| Formula | Symmetry | Method | WGP extinction ratio at λ = 193 nm [dB] | Transmittance of the wire-grid polarizer at 193 nm [%] |
|---|---|---|---|---|
| rhombohedral Hf2CN | R-3m | Meep, on r²SCAN | 31.5 | 26 |
| Mn3GaO6 | Ia-3 | Meep, on r²SCAN with the gap of HSE06 | 36.4 | 24 |
| trigonal KTaSb2O6 | P-3m1 | Meep, on r²SCAN with the gap of HSE06 | 31.3 | 29 |
| monoclinic Sn3WO6 | C2/m | Meep, on r²SCAN with the gap of HSE06 | 41.2 | 27 |
| orthorhombic Pb3MoO6 | Cmc21 | Meep, on r²SCAN with the gap of HSE06 | 39.3 | 26 |